Simulation summary

At the r²SCAN level, Li5Ir2Ga2 [P-3m1, #164] shows a volume per atom of 13.5 A^3/atom.
According to r²SCAN, ScInS2 [R-3m, #166] has a density of 4.10 g/cm³, an energy relative to the most stable decomposition products of 49 meV/atom and a cohesive energy of the solid of 4.58 eV atom⁻¹.
According to r²SCAN, W3Mo3C4 [P-6m2, #187] has a density of 12.64 g/cm³, a cohesive energy of the solid of 7.11 eV atom⁻¹ and a total density of states (TDOS) at E_F of 0.379 per eV per atom.
According to r2SCAN+rVV10, Cs2RbYBr6 [P21/c, #14] has a volume per atom of 40.4 A^3/atom.
According to r2SCAN+rVV10, CrNi8Ga [P4/m, #83] has a density of 9.06 g/cm³, a cohesive energy of the solid of 4.67 eV atom⁻¹ and a total density of states (TDOS) at E_F of 0.978 per eV per atom.
At the GGA-PBE level, Cs2MoO4 [P-3m1] shows a computed E_g of 4.50 eV.
At the r²SCAN level, CoNi4As2 [Pnnm] shows a maximum local moment m_max of 1.87 Bohr magnetons, a magnetisation μ_0M of 0.00 T, an abs(P(E_F)) of 0.0 % and an energy by which FM order is favored over the best competing order of -18 meV per magnetic atom.
At the r2SCAN+rVV10 level, BeN2 [P63/m, #176] shows a density of 2.20 g/cm³, an energy relative to the most stable decomposition products of 363 meV/atom and a cohesive energy of the solid of 4.85 eV atom⁻¹.
At the GGA-PBE level, K2SeO3 [P63] shows a formation enthalpy of -1.47 eV atom⁻¹. In the lab, K2SeO3 (phase not stated) shows a formation enthalpy of -979.5 kJ/mol (298 K).
At the r2SCAN+rVV10 level, HgTlSi5As3 [P3m1, #156] shows a shear modulus of elasticity of 19 GPa and a Young's modulus E of 49 GPa.
At the r²SCAN level, KOs2O6 [P-31m, #162] shows a magnetic moment per atom of 0.07 μB per atom.
According to r2SCAN+D4, HfN2 [P63/mmc, #194] has a density of 8.53 g/cm³ and an energy relative to the most stable decomposition products of 745 meV/atom.
At the r²SCAN level, SrCaMn2O2S2 [P3m1, #156] shows a net magnetization after relaxing the spin orientations of 0.00 T and a net moment per magnetic atom from an unconstrained noncollinear calculation of 0.00 Bohr magnetons.
According to r²SCAN, Pt3Au2Ga6Al4 [R-3m, #166] has a density of 9.37 g/cm³, an energy relative to the most stable decomposition products of 6 meV/atom, a cohesive energy of the solid of 4.30 eV atom⁻¹ and a total density of states (TDOS) at E_F of 0.34 per eV per atom.
According to r2SCAN+D4, Li2YBiI6 [P21/m, #11] has a formation enthalpy of -1.21 eV atom⁻¹.
According to diffusion Monte Carlo on cohesion (with LDA's fixed nodes, against r2SCAN+rVV10), IO3 [R-3] has a change in cohesive energy on going from DFT to diffusion QMC of -0.50 eV atom⁻¹.
According to r2SCAN+U+rVV10, W2HBr5 [Ama2, #40] has a density of 5.65 g/cm³.
According to DD-r2SCANH, Be4OF6 [C2, #5] has a smallest vertical gap relative to the band gap E_g, both from DD-r2SCANH of 0.00 eV.
At the GGA-PBE level, ZnTe [P6422, #181] shows a magnetic moment per atom of 0.00 μB per atom.
At the a fit to the RPA's screening (on r2SCAN's bands) level, defect chalcopyrite ZnGa2S4 shows an inverse screening length of 1.27 Å⁻¹.
At the r2SCAN+rVV10 level, Zn2TeS [P-4m2, #115] shows a formation enthalpy of -0.69 eV atom⁻¹.
According to GGA-PBEsol, Ba2CaMoO6 [I4/m] has a formation enthalpy of -2.79 eV atom⁻¹.
According to HSE, KMgBi [P4/nmm, #129] has a volume per atom of 33.7 A^3/atom.
According to GGA-PBE, SrZnB2O5 [C2, #5] has a computed E_g of 3.61 eV.
According to r²SCAN, Ta5Ni2Ge3 [C2/m, #12] has a density of 13.26 g/cm³, an energy relative to the most stable decomposition products of 158 meV/atom, a cohesive energy of the solid of 6.33 eV atom⁻¹ and a total density of states (TDOS) at E_F of 0.58 per eV per atom.
According to r²SCAN, Ca2N2(CN2) [C2/m, #12] has a magnetic moment per atom of 0.00 μB per atom.
According to r²SCAN, CrB-type TaB has a formation enthalpy of -0.89 eV atom⁻¹.
At the GGA-PBE level, RuBeSi [I4mm] shows a bulk elastic modulus of 216 GPa.
At the r²SCAN level, MgRu2Sb [Fm-3m] shows a volume per atom of 15.3 A^3/atom.
According to r2SCAN+rVV10, Lu2Se3 [P21/m, #11] has a density of 7.96 g/cm³, an energy relative to the most stable decomposition products of 44 meV/atom and a cohesive energy of the solid of 5.51 eV atom⁻¹.
According to r²SCAN, Li3OF [R3c, #161] has a density of 2.08 g/cm³, an energy relative to the most stable decomposition products of 73 meV/atom and a cohesive energy of the solid of 4.07 eV atom⁻¹.
According to r2SCAN+rVV10, CsAu3Tl2P2 [R-3m, #166] has a formation enthalpy of -0.23 eV atom⁻¹.